A Si atom (in ClH2Si; bonded to 2 H and Cl, and to O of the surface) of reacted SiH2Cl2 (split into ClH2Si (on Cu and O) and Cl (on Cu)) on bare Cu<sub>2</sub>O(111) surface (coverage 0.81 per nm²) was studied in PBEsol ΔSCF on r²SCAN+rVV10 geometries (remark: not checked against measurements; another termination may be more stable; the surface is metastable, as it has a lower form; includes a rearrangement of the slab; other products may be lower; less sure, as electrons probably drifted into a level that the hole pulls down), where its Si 2p3/2 binding energy minus that of Si coordinated by 2 H and 2 Cl in gas-phase SiH<sub>2</sub>Cl<sub>2</sub> equals -1.52 eV.
Within RPBE//rev-vdW-DF2, the reaction Rh(EtCp)(cod)* + O* → Rh(cyclo[C(CHCH3)CHCHCHCH])(cod)* + OH* on Rh(211) precovered with 7.9 O per nm² (1.78 nm² cell, cod: 1,5-cyclooctadiene) (remark: the layer rearranges into a higher form than its reference, and a lower one may exist) is found to have an activation energy E<sub>a</sub> (reference: reactants adsorbed separately) of 2.58 eV.
Within DFT (r2SCAN), an In atom (bonded to 5 O; 3.87 Å from the defect) at interstitial H (charge -1; as H on metal; nearest metals Ga at 1.7 Å, In at 2.0 Å, Ga at 2.6 Å, In at 3.6 Å and Ga at 3.7 Å) in amorphous oxide of In and Ga in the atomic ratio 3:1 (remark: such values missed their lab check, which had only other elements; a learned potential made the glass; usually not the lowest form at this charge; the sign means little, as η is near 1) is found to have a C_Q (e²qQ/h) of ¹¹⁵In of 106 MHz and an EFG tensor asymmetry of 0.91.
An ordered monolayer of the thiol C10H5F17S (R-SH → RS* + ½ H2, R = 1H,1H,2H,2H-perfluorodecyl) on bare θ-TaN(0001), ending in Ta was studied in BEEF-vdW on rev-vdW-DF2 geometries (remark: this kind of calculation missed its lab check), where its grafting density σ with minimum energy per molecule (σ = 2.69, 3.36 or 3.84) equals 3.36 molecules/nm².
Within RPBE at r²SCAN's lattice, the Li–S complex (Li<sub>Ga</sub>–S<sub>O</sub>) in β-gallia (space group C2/m) (charge +2, at a 6-fold site of Ga and a 4-fold site of O, C1 but nearly Cs symmetry, local vibrational mode: the highest of 2) (remark: its lab check passed, but had no case like this) is found to have a ν<sub>harm</sub> of 855 cm⁻¹.
Within ωB97X-D3(BJ), the bimolecular gas-phase abstraction step GeH3 + AlCl3 → GeH3Cl + AlCl2 is found to have a Hirshfeld charge of Al in the first product of 0.41 e, a length of the newly formed Ge–Cl bond in the second product of 2.15 Å, a second-product Mayer bond order for the newly created Ge–Cl bond of 1.01 and a Hirshfeld charge of the germanium atom in the second product of 0.33 e.
Within RPBE//rev-vdW-DF2, atomic oxygen adsorbed on ruthenium (0001) with chlorine preadsorbed at 5.9 atoms/nm² (1.02 nm² cell) (remark: the same calculation in rev-vdW-DF2 missed its lab check on clean surfaces) is found to have a formation energy ΔE<sub>f</sub> with respect to gaseous H<sub>2</sub>O and H<sub>2</sub> of 0.30 eV and a ΔΔE_ads vs. clean surface (positive = weaker binding) of 0.48 eV.
The reaction Hf(py)* + 4 F* → Hf vacancy + HfF4(py)(g) (py = pyridine) at a top Hf atom (originally bonded to 6 F; already out on the surface, 6.3 Å from its lattice site) on F-covered monoclinic HfO<sub>2</sub>(-111), 18.3 F atoms/nm² (in a rebuilt form of the surface, 1.31 nm² cell) was studied in r²SCAN+rVV10 (remark: not checked against measurements; the surface has many rebuilt forms, and lower ones may exist; the surface is metastable, as it has a lower form), where its E<sub>des</sub>(etch product) equals 3.27 eV.
the product complex of the gas-phase protolysis Rh(EtCp)(CO)2 + CH3SH → Rh(CH3S)(CO)2 + EtCpH (singlet; EtCpH: 1-ethylcyclopentadiene) was studied in PW6B95-D3(BJ)//ωB97X-D3(BJ) (remark: not checked against measurements), where its ΔH(298 K) relative to separated reactants equals 15.1 kJ mol⁻¹.
A Na dopant on an In site (Na<sub>In</sub>) in indium(III) phosphide (InP) (net spin 1 μB at charge -1 and 0 μB at charge -2) was studied in r²SCAN + one-dimensional multiphonon theory with HSE06 coupling (remark: from an extrapolated curve; near or past the s-wave limit, so it only shows fast capture; such values missed their lab check badly, and real capture can be far faster), where its σ<sub>p</sub>(T = 300 K) for direct multiphonon capture of a hole at a defect of charge -2 equals 2.3e-14 cm².
Within PBE0-D3(BJ)/SMD//B3LYP-D4, the aqueous cleavage of the Mo-O bond of MoO2(OH)-OMoO2OH (a cluster model of MoO3) by HF2⁻ (4 further explicit waters, etchant at 1 mol/L, a path on which the metal first binds the new group) (remark: this method missed its lab check; includes the metal's uptake of water; the metal may hold too few waters; forms with a further bridge, which can be much lower, were left out) is found to have a ΔG of the reactant complex vs. separated reactants (25 °C) of -33.7 kJ mol⁻¹, a ΔG‡(TS1) vs. separated reactants (Mo–F formation, 25 °C) of -14.5 kJ mol⁻¹, a Gibbs energy change at 25 °C from the separated reactants to the first intermediate (bond uncleaved, metal bearing a new group other than water) of -40.3 kJ mol⁻¹, a G<sub>rel</sub> of the second TS (H transfer and Mo–F bond formation, 25 °C, zero at the isolated reactants) of -19.6 kJ mol⁻¹, a free energy of intermediate 2, with the bond unbroken and a new non-aqua ligand on the metal centre, relative to the isolated reactants at 25 °C of -31.2 kJ mol⁻¹ and a Gibbs free energy change at 25 °C from the isolated reactants to the third transition state (transfer of hydrogen) of -29.8 kJ mol⁻¹.
Within HSE06 ΔSCF on r²SCAN+rVV10 geometries, an O atom (bonded to C, and to Al of the surface; O-C 1.17 Å, O-surface Al 2.05 Å; one of 2 alike) of intact adsorbed dicobalt hexacarbonyl tert-butylacetylene on bare, unpassivated (0001) surface of the α polymorph of Al<sub>2</sub>O<sub>3</sub> (coverage 0.73 per nm²) (remark: its lab check passed, but had no case like this; a bond of the surface opens; less sure, as electrons probably drifted into a level that the hole pulls down) is found to have a binding energy E<sub>b</sub> of the oxygen 1s level with respect to the vacuum level of the surface without adsorbates (calibrated to one measured line) of 539.67 eV and an O 1s binding energy shift relative to the substrate peak of 4.43 eV.